Simulation summary

Task: estimate the HSE06 result for a N_Se center in In4CdAs4Se (R3m).
Answer: (0/-) thermodynamic transition level above the valence band edge 0.04 eV and (0/-) thermodynamic transition level below the conduction band edge 0.39 eV

Q: What does r2SCAN+rVV10 with HSE06 band edges give for Ta on Th's site in ThCl4 (I41/amd)?
A: The (+/0) thermodynamic transition level above the valence band edge is 2.66 eV, the (+/0) thermodynamic transition level below the conduction band edge is 2.66 eV, the (0/-) thermodynamic transition level above the valence band edge is 3.63 eV and the (0/-) thermodynamic transition level below the conduction band edge is 1.68 eV.

Q: What does r2SCAN+rVV10 give for a dilute Ag dopant in graphite (carbon) (P63/mmc) (remark: it replaces C)?
A: The ΔH_sol (elemental solute reference) is 8.84 eV, the dissolution enthalpy under solute-saturated conditions is 8.84 eV, the ΔV on adding the solute is 5.0 Å³ per solute atom and the strongest solute–vacancy binding energy among neighboring sites is 8.80 eV.

Q: What does r²SCAN give for ordered GaAs0.75P0.25(100) surface (P-43m) (top layer a half-occupied layer of Ga, then 2 As, from the bulk band edges)?
A: The electron affinity χ is 3.5 eV.

Q: What does r²SCAN give for a (011) slab of barium lanthanum aluminum oxide (BaLaAlO4) (P212121) (top layer a half-occupied layer of O, then O)?
A: The surface energy is 1.0 J/m².

Task: estimate the r²SCAN result for Cu5Bi2B4O14(111) surface (P-1) (top layer O, then Bi, from the bulk band edges).
Answer: ionization potential 5.4 eV

Q: What does r2SCAN+U give for a random alloy of Mn0.5Fe0.5SiO3 (P21/c)?
A: The E_form is -2.6 eV per atom.

Task: estimate the r²SCAN result for the (In_Si–Pt_Si) defect complex in diamond cubic elemental silicon.
Answer: (+/0) thermodynamic transition level above the valence band edge 0.27 eV and (0/-) thermodynamic transition level above the valence band edge 0.58 eV

Task: estimate the r²SCAN result for a random alloy of HfRh0.733Co0.267 (Pm-3m).
Answer: E_form -0.8 eV per atom

Task: estimate the r²SCAN result for a (10-10) slab of barium strontium niobium oxide (Ba3SrNb2O9) (P63/m) (top layer 2 Ba (out of Ba2Nb2), then 2 O, O, O, 2 Nb (out of Ba2Nb2) and 2 O).
Answer: surface energy 1.0 J/m²

Task: estimate the r2SCAN with HSE06 band edges result for an O_i center in indium antimonate (InSbO4) (P21/c) (remark: further charges may be stable).
Answer: zero-phonon transition energy for electron capture by the q = +1 defect 1.78 eV and lattice relaxation energy for electron capture by the +1 charge state 1.53 eV

Q: What does r2SCAN+U+rVV10 give for CaMn3Cl8 (R-3m)?
A: The atomic volume is 24 Å3/atom.

Task: estimate the r2SCAN with HSE06 band edges result for F on S's site in AcSF (P4/nmm).
Answer: (+/0) thermodynamic transition level above the valence band edge 2.89 eV and (+/0) thermodynamic transition level below the conduction band edge 0.02 eV

Task: estimate the DD-RSH-CAM result for P on Se's site in Rb2Se2 (P-62m) (site 2e at 0 0 0.3).
Answer: (+/0) thermodynamic transition level above the valence band edge 1.42 eV, (+/0) thermodynamic transition level below the conduction band edge 1.80 eV, (0/-) thermodynamic transition level above the valence band edge 2.54 eV and (0/-) thermodynamic transition level below the conduction band edge 0.69 eV

Q: What does r²SCAN give for the (110) surface of CaAu4Si2 (Cmmm) (ending in half a plane of Ca over Au)?
A: The outward displacement of the outermost Ca atoms relative to the slab centre is -0.20 Å.

Q: What does r2SCAN+rVV10 give for a random substitutional alloy of Hf0.741Ti0.259Se2 (P-3m1)?
A: The atomic volume is 24 Å3/atom.

Q: What does r2SCAN with HSE06 band edges give for interstitial H in FeSbS (P21/c) (in the growth that favours it most)?
A: The formation energy with the Fermi level at midgap is 1.48 eV.

Task: estimate the HSE06 result for a (10-11) slab of strontium bismuth oxide (SrBi2O6) (P-31m) (top layer O, then O and Bi, from the bulk band edges).
Answer: electron affinity χ 5.7 eV

Task: estimate the r2SCAN+rVV10 result for Y4N2Te3(001) surface (P21/c) (top layer Te, then 2 Te, from the bulk band edges).
Answer: ionization potential 5.4 eV

Task: estimate the CCSD(T) embedded in RPA+ result for F_i migration in ordered zinc-blende Si0.5Ge0.5 (1- charge state) (remark: The region's orbitals weren't clearly set apart from the rest in both structures, so the two regions may not be alike; The program warned of embedding_orbital_count_uncertain; not checked against measurements).
Answer: migration energy E_m for 3D transport 0.92 eV

Task: estimate the r2SCAN with HSE06 band edges result for interstitial Li in SiO2 (I-42d) (in the growth that favours it most) (remark: further charges may be stable).
Answer: energy of formation for net charge +1 with the electron chemical potential at the VBM -3.95 eV

Task: estimate the HSE06 result for an As_S center in rubidium platinum sulfide (RbPt2S3) (R-3m).
Answer: (+/0) thermodynamic transition level above the valence band edge 0.46 eV, (+/0) thermodynamic transition level below the conduction band edge 1.71 eV, (0/-) thermodynamic transition level above the valence band edge 1.04 eV and (0/-) thermodynamic transition level below the conduction band edge 1.13 eV

Q: What does r2SCAN with HSE06 band edges give for an O_N center in dilithium cyanamide (Li2CN2) (I4/mmm)?
A: The (+/0) thermodynamic transition level above the valence band edge is 2.88 eV, the (+/0) thermodynamic transition level below the conduction band edge is 2.01 eV, the (0/-) thermodynamic transition level above the valence band edge is 3.58 eV and the (0/-) thermodynamic transition level below the conduction band edge is 1.31 eV.

Task: estimate the r2SCAN+rVV10 with HSE06 band edges result for a Fe_Sc center in rubidium terbium scandium telluride (Rb2TbScTe4) (P2/m) (in the growth that favours it most).
Answer: energy of formation for net charge +1 with the electron chemical potential at the VBM 1.54 eV, energy of formation for net charge 0 with the electron chemical potential at the VBM 1.19 eV, energy of formation for net charge -1 with the electron chemical potential at the VBM 1.91 eV and energy of formation for net charge -2 with the electron chemical potential at the VBM 3.81 eV